DFT results

Calculations on ordered BaMg₀.₇₅Zn₀.₂₅Ge in I4̄2m, No. 121 with GGA-PBEsol yield an atomic volume of 27.1 A^3/atom.